Crystal  Case  Theory  Ga height above the topmost atoms of the clean surface [angstrom]  off-site displacement of Ga [angstrom]  Minimum Ga–Ni interatomic distance [angstrom]  Minimum Ga–Si interatomic distance [angstrom]  q_Bader(Ga) [e]  Largest shift in a host atom's position [angstrom]
single Ga-for-Si substitution 3.3 Å under the mixed Ni–Si termination of NiSi(010)  lattice constants ordered b < a < c  rev-vdW-DF2  -3.27  0.07  2.36  2.71  0.40  0.14